crystal	case	functional	result
the second transition state in the aqueous oxidation of the Ge-Si bond of GeH-Si at a corner of a ten-atom cage cut from silicon and capped with H, as on a (111) face, with Si elsewhere (a cluster model of SiGe) by HO2⁻	3 further explicit waters, etchant at 1 mol/L, multistep oxidation; at this point: Ge-O forms, Ge-Si breaks and O-O breaks	ωB97M-V/SMD//B3LYP-D4	Ge-Si Wiberg bond order (bond to the leaving group) 0.33; intrinsic atomic orbital charge on the central Ge -0.29 e; intrinsic atomic orbital charge on the leaving Si 0.74 e; Ge-O Wiberg bond order (forming bond) 0.15
second transition state in the aqueous oxidation of the Ge-Si bond of GeH(GeH3)2-SiH3 (a cluster model of SiGe) by H2O2	3 further explicit waters, etchant at 1 mol/L, multistep oxidation; at this point: Ge-O forms, Ge-Si breaks, O-O breaks and 2 H transfers	ωB97M-V/SMD//B3LYP-D4	Ge-Si Wiberg bond order (bond to the leaving group) 0.57; intrinsic atomic orbital charge on the central Ge -0.12 e; intrinsic atomic orbital charge on the leaving Si 0.78 e; Ge-O Wiberg bond order (forming bond) 0.12
transition state in the aqueous oxidation of the Ge-Si bond of GeH2(SiH3)-SiH3 (a cluster model of SiGe) by ClO⁻	3 further explicit waters, etchant at 1 mol/L, one-step oxidation; at this point: Ge-O forms, Si-O forms, Ge-Si breaks and O-Cl breaks	ωB97M-V/SMD//B3LYP-D4	Ge-Si Wiberg bond order (bond to the leaving group) 0.77; intrinsic atomic orbital charge on the central Ge 0.00 e; intrinsic atomic orbital charge on the leaving Si 0.63 e; Ge-O Wiberg bond order (forming bond) 0.11
the second transition state in the aqueous cleavage of the Ge-Si bond of Ge(GeH3)2(OH)-SiH3 (a cluster model of SiGe) by OH⁻	3 further explicit waters, etchant at 1 mol/L, associative path; at this point: Ge-Si breaks	ωB97M-V/SMD//B3LYP-D4	Ge-Si Wiberg bond order (bond to the leaving group) 0.12; intrinsic atomic orbital charge on the central Ge 0.87 e; intrinsic atomic orbital charge on the leaving Si -0.30 e
first transition state in the aqueous oxidation of the Ge-Si bond of Ge(OH)3-SiH3 (a cluster model of SiGe) by H2O2	3 further explicit waters, etchant at 1 mol/L, multistep oxidation; at this point: Si-O forms and 2 H transfers	ωB97M-V/SMD//B3LYP-D4	Ge-Si Wiberg bond order (bond to the leaving group) 0.85; intrinsic atomic orbital charge on the central Ge 1.27 e; intrinsic atomic orbital charge on the leaving Si 0.55 e
the intermediate in the aqueous oxidation of the Ge-Si bond of GeH2(SiH3)-SiH3 (a cluster model of SiGe) by HO2⁻	1 further explicit water, etchant at 1 mol/L, multistep oxidation; at this point: with the bond whole	ωB97M-V/SMD//B3LYP-D4	Ge-Si Wiberg bond order (bond to the leaving group) 0.70; intrinsic atomic orbital charge on the central Ge -0.13 e; intrinsic atomic orbital charge on the leaving Si 0.72 e
the intermediate in the aqueous cleavage of the Ge-Si bond of GeH(GeH3)2-SiH3 (a cluster model of SiGe) by HF2⁻	3 further explicit waters, etchant at 1 mol/L, direct path with no adduct; at this point: with the bond broken and a new group on the center	ωB97M-V/SMD//B3LYP-D4	Ge-Si Wiberg bond order (bond to the leaving group) 0.06; intrinsic atomic orbital charge on the central Ge 0.54 e; intrinsic atomic orbital charge on the leaving Si -0.26 e; Ge-F Wiberg bond order (new bond) 0.48
initial intermediate in aqueous-phase Ge–Si bond breaking by HF₂⁻ in the Ge(OH)₂F–SiH₃ cluster model of SiGe	3 further explicit waters, etchant at 1 mol/L, associative path; at this point: adduct	ωB97M-V/SMD//B3LYP-D4	Ge-Si Wiberg bond order (bond to the leaving group) 0.91; intrinsic atomic orbital charge on the central Ge 1.38 e; intrinsic atomic orbital charge on the leaving Si 0.41 e
the first transition state in the aqueous oxidation of the Ge-Si bond of Ge(SiH3)(OH)2-SiH3 (a cluster model of SiGe) by H2O2 with NH3	3 further explicit waters, etchant at 1 mol/L, its parts already together, multistep oxidation; at this point: Si-O forms and H transfer	ωB97M-V/SMD//B3LYP-D4	Ge-Si Wiberg bond order (bond to the leaving group) 0.94; intrinsic atomic orbital charge on the central Ge 0.84 e; intrinsic atomic orbital charge on the leaving Si 0.46 e
the third transition state in the aqueous oxidation of the Ge-Si bond of Ge(OSiH3)(SiH3)2-SiH3 (a cluster model of SiGe under its native oxide) by HO2⁻	3 further explicit waters, etchant at 1 mol/L, multistep oxidation; at this point: Ge-O forms, Ge-Si breaks, O-O breaks and H transfer	ωB97M-V/SMD//B3LYP-D4	Ge-Si Wiberg bond order (bond to the leaving group) 0.35; intrinsic atomic orbital charge on the central Ge 0.13 e; intrinsic atomic orbital charge on the leaving Si 0.85 e; Ge-O Wiberg bond order (forming bond) 0.12
first transition state in the aqueous oxidation of the Ge-Si bond of Ge(SiH3)(OH)2-SiH3 (a cluster model of SiGe) by HO2⁻	4 further explicit waters, etchant at 1 mol/L, multistep oxidation; at this point: Si-O forms	ωB97M-V/SMD//B3LYP-D4	Ge-Si Wiberg bond order (bond to the leaving group) 0.93; intrinsic atomic orbital charge on the central Ge 0.81 e; intrinsic atomic orbital charge on the leaving Si 0.49 e
the second intermediate in the aqueous cleavage of the Ge-Si bond of Ge(SiH3)(OH)2-SiH3 (a cluster model of SiGe) by F⁻	4 further explicit waters, etchant at 1 mol/L, associative path; at this point: with the bond broken and a new group on the center	ωB97M-V/SMD//B3LYP-D4	Ge-Si Wiberg bond order (bond to the leaving group) 0.03; intrinsic atomic orbital charge on the central Ge 1.35 e; intrinsic atomic orbital charge on the leaving Si -0.28 e; Ge-F Wiberg bond order (new bond) 0.60
the second intermediate in the aqueous oxidation of the Ge-Si bond of Ge(OSiH3)2(SiH3)-SiH3 (a cluster model of SiGe under its native oxide) by peracetic acid	3 further explicit waters, etchant at 1 mol/L, multistep oxidation; at this point: with the bond whole	ωB97M-V/SMD//B3LYP-D4	Ge-Si Wiberg bond order (bond to the leaving group) 0.80; intrinsic atomic orbital charge on the central Ge 0.76 e; intrinsic atomic orbital charge on the leaving Si 0.61 e
second transition state in the aqueous cleavage of the Ge-Si bond of Ge(SiH3)(OH)2-SiH3 (a cluster model of SiGe) by water (helped by F⁻)	3 further explicit waters, etchant at 1 mol/L, associative path; at this point: Ge-Si breaks	ωB97M-V/SMD//B3LYP-D4	Ge-Si Wiberg bond order (bond to the leaving group) 0.21; intrinsic atomic orbital charge on the central Ge 1.24 e; intrinsic atomic orbital charge on the leaving Si -0.26 e
the transition state in the aqueous oxidation of the Ge-Si bond of Ge(SiH3)(OH)2-SiH3 (a cluster model of SiGe) by Br2	3 further explicit waters, etchant at 1 mol/L, one-step oxidation; at this point: Ge-Br forms, Si-Br forms, Ge-Si breaks and Br-Br breaks	ωB97M-V/SMD//B3LYP-D4	Ge-Si Wiberg bond order (bond to the leaving group) 0.66; intrinsic atomic orbital charge on the central Ge 0.90 e; intrinsic atomic orbital charge on the leaving Si 0.38 e; Ge-Br Wiberg bond order (forming bond) 0.17
first transition state in the aqueous oxidation of the Ge-Si bond of Ge(GeH3)2(OH)-SiH3 (a cluster model of SiGe) by H2O2	3 further explicit waters, etchant at 1 mol/L, multistep oxidation; at this point: Si-O forms and 2 H transfers	ωB97M-V/SMD//B3LYP-D4	Ge-Si Wiberg bond order (bond to the leaving group) 0.91; intrinsic atomic orbital charge on the central Ge 0.32 e; intrinsic atomic orbital charge on the leaving Si 0.57 e
second saddle point along the reaction path for Ge–Si bond rupture by HF in water-solvated Ge(OH)₃-SiH₃ (cluster model for SiGe)	3 further explicit waters, etchant at 1 mol/L, associative path; at this point: Ge-Si breaks	ωB97M-V/SMD//B3LYP-D4	Ge-Si Wiberg bond order (bond to the leaving group) 0.08; intrinsic atomic orbital charge on the central Ge 1.83 e; intrinsic atomic orbital charge on the leaving Si -0.24 e
TS1 for Ge-Si cleavage of Ge(SiH₃)(OH)₂-SiH₃ (SiGe cluster model) by HF + H₃O⁺ in aqueous solution	3 further explicit waters, etchant at 1 mol/L, its parts already together, associative path; at this point: Ge-F forms and H transfer	ωB97M-V/SMD//B3LYP-D4	Ge-Si Wiberg bond order (bond to the leaving group) 0.95; intrinsic atomic orbital charge on the central Ge 0.82 e; intrinsic atomic orbital charge on the leaving Si 0.47 e; Ge-F Wiberg bond order (forming bond) 0.17
second transition state in the aqueous oxidation of the Ge-Si bond of Ge(OSiH3)(SiH3)2-SiH3 (a cluster model of SiGe under its native oxide) by peracetic acid	3 further explicit waters, etchant at 1 mol/L, multistep oxidation; at this point: Ge-O forms, Ge-Si breaks, O-O breaks and H transfer	ωB97M-V/SMD//B3LYP-D4	Ge-Si Wiberg bond order (bond to the leaving group) 0.72; intrinsic atomic orbital charge on the central Ge 0.21 e; intrinsic atomic orbital charge on the leaving Si 0.70 e; Ge-O Wiberg bond order (forming bond) 0.13
the second transition state in the aqueous oxidation of the Ge-Si bond of Ge(SiH3)(OH)2-SiH3 (a cluster model of SiGe) by HOCl	3 further explicit waters, etchant at 1 mol/L, multistep oxidation; at this point: H transfer	ωB97M-V/SMD//B3LYP-D4	Ge-Si Wiberg bond order (bond to the leaving group) 0.53; intrinsic atomic orbital charge on the central Ge 0.59 e; intrinsic atomic orbital charge on the leaving Si 0.78 e
the second transition state in the aqueous cleavage of the Ge-Si bond of Ge(OH)3-SiH3 (a cluster model of SiGe) by F⁻	3 further explicit waters, etchant at 1 mol/L, associative path; at this point: Ge-Si breaks	ωB97M-V/SMD//B3LYP-D4	Ge-Si Wiberg bond order (bond to the leaving group) 0.13; intrinsic atomic orbital charge on the central Ge 1.77 e; intrinsic atomic orbital charge on the leaving Si -0.25 e
second transition state in the aqueous cleavage of the Ge-Si bond of Ge(OSiH3)(SiH3)2-SiH3 (a cluster model of SiGe under its native oxide) by F⁻	3 further explicit waters, etchant at 1 mol/L, associative path; at this point: Ge-O forms and Ge-Si breaks	ωB97M-V/SMD//B3LYP-D4	Ge-Si Wiberg bond order (bond to the leaving group) 0.25; intrinsic atomic orbital charge on the central Ge 0.79 e; intrinsic atomic orbital charge on the leaving Si -0.22 e; Ge-O Wiberg bond order (forming bond) 0.07
the first transition state in the aqueous cleavage of the Ge-Si bond of Ge(SiH3)(OH)2-SiH3 (a cluster model of SiGe) by HF	3 further explicit waters, etchant at 1 mol/L, associative path; at this point: Ge-F forms and 2 H transfers	ωB97M-V/SMD//B3LYP-D4	Ge-Si Wiberg bond order (bond to the leaving group) 0.95; intrinsic atomic orbital charge on the central Ge 0.86 e; intrinsic atomic orbital charge on the leaving Si 0.44 e; Ge-F Wiberg bond order (forming bond) 0.12
first transition state for Ge-Si bond cleavage by F⁻ in the SiGe cluster model Ge(SiH₃)F₂-SiH₃ in water	3 further explicit waters, etchant at 1 mol/L, associative path; at this point: Ge-F forms	ωB97M-V/SMD//B3LYP-D4	Ge-Si Wiberg bond order (bond to the leaving group) 0.94; intrinsic atomic orbital charge on the central Ge 0.93 e; intrinsic atomic orbital charge on the leaving Si 0.46 e
intermediate in the aqueous oxidation of the Ge-Si bond of Ge(SiH3)(OH)2-SiH3 (a cluster model of SiGe) by peracetic acid with HF	3 further explicit waters, etchant at 1 mol/L, its parts already together, multistep oxidation; at this point: with the bond whole	ωB97M-V/SMD//B3LYP-D4	Ge-Si Wiberg bond order (bond to the leaving group) 0.83; intrinsic atomic orbital charge on the central Ge 0.77 e; intrinsic atomic orbital charge on the leaving Si 0.58 e
third transition state in the aqueous oxidation of the Ge-Si bond of Ge(OSiH3)2(SiH3)-SiH3 (a cluster model of SiGe under its native oxide) by HO2⁻	3 further explicit waters, etchant at 1 mol/L, multistep oxidation; at this point: Ge-O forms, O-O breaks and H transfer	ωB97M-V/SMD//B3LYP-D4	Ge-Si Wiberg bond order (bond to the leaving group) 0.24; intrinsic atomic orbital charge on the central Ge 0.59 e; intrinsic atomic orbital charge on the leaving Si 0.90 e; Ge-O Wiberg bond order (forming bond) 0.16
first transition state in the aqueous oxidation of the Ge-Si bond of GeH-Si at a corner of a ten-atom cage cut from silicon and capped with H, as on a (111) face, with Si elsewhere (a cluster model of SiGe) by HO2⁻	3 further explicit waters, etchant at 1 mol/L, multistep oxidation; at this point: Si-O forms	ωB97M-V/SMD//B3LYP-D4	Ge-Si Wiberg bond order (bond to the leaving group) 0.93; intrinsic atomic orbital charge on the central Ge -0.13 e; intrinsic atomic orbital charge on the leaving Si 0.33 e
third transition state in the aqueous cleavage of the Ge-Si bond of Ge(OSiH3)3-SiH3 (a cluster model of SiGe under its native oxide) by HF2⁻	3 further explicit waters, etchant at 1 mol/L, associative path; at this point: Ge-Si breaks and H transfer	ωB97M-V/SMD//B3LYP-D4	Ge-Si Wiberg bond order (bond to the leaving group) 0.19; intrinsic atomic orbital charge on the central Ge 1.71 e; intrinsic atomic orbital charge on the leaving Si -0.14 e
first transition state in the aqueous oxidation of the Ge-Si bond of GeH2(OH)-SiH3 (a cluster model of SiGe) by peracetic acid	3 further explicit waters, etchant at 1 mol/L, multistep oxidation; at this point: Si-O forms	ωB97M-V/SMD//B3LYP-D4	Ge-Si Wiberg bond order (bond to the leaving group) 0.96; intrinsic atomic orbital charge on the central Ge 0.63 e; intrinsic atomic orbital charge on the leaving Si 0.48 e
first transition state in the aqueous oxidation of the Ge-Si bond of Ge(SiH3)(OH)2-SiH3 (a cluster model of SiGe) by H2O2	3 further explicit waters, etchant at 1 mol/L, multistep oxidation; at this point: Si-O forms and 2 H transfers	ωB97M-V/SMD//B3LYP-D4	Ge-Si Wiberg bond order (bond to the leaving group) 0.88; intrinsic atomic orbital charge on the central Ge 0.76 e; intrinsic atomic orbital charge on the leaving Si 0.58 e
first intermediate in the aqueous oxidation of the Ge-Si bond of GeH(GeH3)(SiH3)-SiH3 (a cluster model of SiGe) by HO2⁻	3 further explicit waters, etchant at 1 mol/L, multistep oxidation; at this point: with the bond whole	ωB97M-V/SMD//B3LYP-D4	Ge-Si Wiberg bond order (bond to the leaving group) 0.62; intrinsic atomic orbital charge on the central Ge -0.23 e; intrinsic atomic orbital charge on the leaving Si 0.76 e
the first transition state in the aqueous cleavage of the Ge-Si bond of GeH(SiH3)(OH)-SiH3 (a cluster model of SiGe) by OH⁻	3 further explicit waters, etchant at 1 mol/L, associative path; at this point: Ge-O forms and H transfer	ωB97M-V/SMD//B3LYP-D4	Ge-Si Wiberg bond order (bond to the leaving group) 0.97; intrinsic atomic orbital charge on the central Ge 0.48 e; intrinsic atomic orbital charge on the leaving Si 0.41 e; Ge-O Wiberg bond order (forming bond) 0.18